Within hybrid DFT (HSE06), Ti3Pd4Si4 [#71] (remark: doubtful: the average over energy may be far from the value at the Fermi level itself, and can even change the other way) is found to have a density of states within about 0.4 eV of the Fermi level of 0.305 states/eV per atom. NaPb3Ta2O9 [P-3m1] was studied in BEEF-vdW, where its density of states within about 0.4 eV of the Fermi level equals 0.675 states/eV per atom. MgIn5O8 [#216] was studied in N12, where its density of states within about 0.4 eV of the Fermi level equals 0.082 states/eV per atom. Within DFT (r2SCAN), Zr3TiSb2As2 [P3m1] (P3m1 order with 20% unlike pairs) is found to have a density of states within about 0.4 eV of the Fermi level of 0.368 states/eV per atom.